crystal & symmetry & method & result \\
\hline
CrPt$_{12}$Ga$_{3}$ & P4/mmm & r2SCAN & mean Bader basin volume (Cr) 9.4 Å³; mean Bader basin volume (Pt) 16.5 Å³; mean Bader basin volume (Ga) 10.3 Å³ \\
TlPdIO6 & P312 & r2SCAN & mean Bader basin volume (Tl) 31.4 Å³; mean Bader basin volume (Pd) 11.3 Å³; mean Bader basin volume (I) 8.9 Å³; mean Bader basin volume (O) 14.8 Å³ \\
Zr2IrCu & Pmc21 & r2SCAN & mean Bader basin volume (Zr) 14.4 Å³; mean Bader basin volume (Ir) 25.4 Å³; mean Bader basin volume (Cu) 18.3 Å³ \\
RaAlSi$_{5}$O$_{2}$N$_{7}$ & P1 & r2SCAN & mean Bader basin volume (Ra) 29.2 Å³; mean Bader basin volume (Al) 3.6 Å³; mean Bader basin volume (Si) 3.1 Å³; mean Bader basin volume (O) 15.5 Å³; mean Bader basin volume (N) 16.7 Å³ \\
BaTi$_{2}$TeO$_{8}$ & C2/m & r2SCAN & mean Bader basin volume (Ba) 26.3 Å³; mean Bader basin volume (Ti) 8.6 Å³; mean Bader basin volume (Te) 8.2 Å³; mean Bader basin volume (O) 17.1 Å³ \\
FePTe & P2$_{1}$/c & r2SCAN & mean Bader basin volume (Fe) 10.6 Å³; mean Bader basin volume (P) 16.5 Å³; mean Bader basin volume (Te) 22.6 Å³ \\
NaEu$_{3}$(SO$_{4}$)$_{4}$ & Pm & r2SCAN & mean Bader basin volume (Na) 9.3 Å³; mean Bader basin volume (Eu) 16.9 Å³; mean Bader basin volume (S) 3.3 Å³; mean Bader basin volume (O) 13.9 Å³ \\
Mg$_{3}$Pt$_{2}$Zn & Cmmm & r2SCAN & mean Bader basin volume (Mg) 5.4 Å³; mean Bader basin volume (Pt) 29.3 Å³; mean Bader basin volume (Zn) 20.9 Å³ \\
Zr$_{4}$C$_{2}$BiAs & P$\bar{6}$m2 & r2SCAN & mean Bader basin volume (Zr) 13.7 Å³; mean Bader basin volume (C) 15.7 Å³; mean Bader basin volume (Bi) 30.9 Å³; mean Bader basin volume (As) 23.9 Å³ \\
BiMgTeO$_{6}$ & P$\bar{3}$1c & r2SCAN & mean Bader basin volume (Bi) 15.6 Å³; mean Bader basin volume (Mg) 4.5 Å³; mean Bader basin volume (Te) 8.5 Å³; mean Bader basin volume (O) 13.7 Å³ \\
BaPdAuBi$_{2}$ & P2$_{1}$/m & r²SCAN+rVV10 & mean Bader basin volume (Ba) 27.4 Å³; mean Bader basin volume (Pd) 23.9 Å³; mean Bader basin volume (Au) 26.2 Å³; mean Bader basin volume (Bi) 28.8 Å³ \\
Sc$_{3}$Bi$_{2}$Te & C2/m & r²SCAN+rVV10 & mean Bader basin volume (Sc) 12.7 Å³; mean Bader basin volume (Bi) 40.3 Å³; mean Bader basin volume (Te) 39.0 Å³ \\
Cu$_{2}$SnS$_{3}$ & Cc & r2SCAN & mean Bader basin volume (Cu) 13.9 Å³; mean Bader basin volume (Sn) 19.1 Å³; mean Bader basin volume (S) 24.4 Å³ \\
RuAs$_{3}$ & P$\bar{1}$ & r2SCAN & mean Bader basin volume (Ru) 16.5 Å³; mean Bader basin volume (As) 18.9 Å³ \\
Ca2TiIr3 & P63/mmc & r2SCAN & mean Bader basin volume (Ca) 12.3 Å³; mean Bader basin volume (Ti) 10.6 Å³; mean Bader basin volume (Ir) 24.4 Å³ \\
Tl$_{3}$CoCl$_{5}$ & I4/mcm & r²SCAN+U+rVV10 & mean Bader basin volume (Tl) 29.2 Å³; mean Bader basin volume (Co) 12.4 Å³; mean Bader basin volume (Cl) 29.0 Å³ \\
Ge5SbTe7 & Cm & r²SCAN+rVV10 & mean Bader basin volume (Ge) 20.0 Å³; mean Bader basin volume (Sb) 27.6 Å³; mean Bader basin volume (Te) 33.9 Å³ \\
NiNb2O6 & P321 & r²SCAN+U & mean Bader basin volume (Ni) 8.5 Å³; mean Bader basin volume (Nb) 9.1 Å³; mean Bader basin volume (O) 12.1 Å³ \\
C$_{10}$H$_{16}$Br$_{3}$HgN & P$\bar{1}$ & r²SCAN+rVV10 & mean Bader basin volume (N) 7.3 Å³; mean Bader basin volume (H) 6.2 Å³; mean Bader basin volume (Hg) 25.1 Å³; mean Bader basin volume (C) 10.2 Å³; mean Bader basin volume (Br) 39.0 Å³ \\
K$_{3}$Ac$_{2}$ScS$_{6}$ & C2/m & r²SCAN+rVV10 & mean Bader basin volume (K) 21.6 Å³; mean Bader basin volume (Sc) 10.8 Å³; mean Bader basin volume (Ac) 24.8 Å³; mean Bader basin volume (S) 35.3 Å³ \\
V$_{2}$CTe$_{2}$ & R$\bar{3}$m & r²SCAN+rVV10 & mean Bader basin volume (V) 9.1 Å³; mean Bader basin volume (C) 12.2 Å³; mean Bader basin volume (Te) 29.2 Å³ \\
LaAlO3 & P-1 & r2SCAN & mean Bader basin volume (La) 19.4 Å³; mean Bader basin volume (Al) 3.6 Å³; mean Bader basin volume (O) 17.7 Å³ \\
Y2NiPd & Pmn21 & r2SCAN & mean Bader basin volume (Y) 16.6 Å³; mean Bader basin volume (Ni) 23.8 Å³; mean Bader basin volume (Pd) 27.9 Å³ \\
C$_{13}$H$_{13}$F$_{3}$N$_{2}$O$_{2}$ & P$\bar{1}$ & r²SCAN+rVV10 & mean Bader basin volume (C) 8.7 Å³; mean Bader basin volume (H) 6.3 Å³; mean Bader basin volume (O) 16.0 Å³; mean Bader basin volume (N) 12.6 Å³; mean Bader basin volume (F) 15.2 Å³ \\